Crystal & Symmetry & System & Theory & Remark & Result \\
\hline
cubic MgHg₃Se₄ & No. 215 & bismuth dopant on a selenium site (Bi_{Se}), 1 of 16 replaced & r2SCAN & - & cell length a 6.159 angstrom; avg. dopant–NN distance (4 neighbors) 2.807 angstrom; relative change in mean atomic volume 1.532 % \\
rhombohedral Al₇P₂As₃Sb₂ & No. 160 & neutral aluminum vacancy (V_{Al}) (site 4 of 7), supercell of 56 atoms & RS-DDH & doubtful: the moment doesn't fit the electron count, so bands are partly filled on this k-mesh & calculated maximum gap around the Fermi energy 0.227 eV; calculated energy gap between occupied and unoccupied states 0.000 eV; net spin magnetic moment per cell 2 μB; largest atomic spin magnetic moment 0.256 μB \\
rhombohedral Sr₂PtAl(112̄0) & No. 160 & d_slab = 8.7 Å & optB88-vdW & - & work function Φ 3.10 eV \\
monoclinic BiSbSTe₂ & No. 8 & - & PET-OMAD-S+D3(BJ) (machine-learned potential) & - & volume per atom 27.9 Å³/atom \\
Y4AgAl3 & P4/mmm & - & PET-MAD-S 1.6 (machine-learned potential) & - & Hill shear modulus 34.92 GPa; VRH Young's modulus 88.09 GPa; elastic tensor component C11 88.54 GPa; elastic tensor component C12 47.36 GPa; elastic tensor component C13 49.33 GPa; elastic tensor component C33 84.77 GPa \\
cubic Cs₂KIrH₆(110) & No. 225 & d_slab = 12.4 Å & HSE06 & - & electron affinity 1.31 eV \\
tetragonal Ti₂NbSb & No. 123 & - & PET-OMat-S (machine-learned potential) & - & bulk modulus B 124 GPa \\
monoclinic TeAsI & No. 11 & neutral arsenic vacancy (V_{As}), supercell of 24 atoms & rVV10 & doubtful & net spin magnetic moment per cell 0.397 μB; largest atomic spin magnetic moment 0.103 μB \\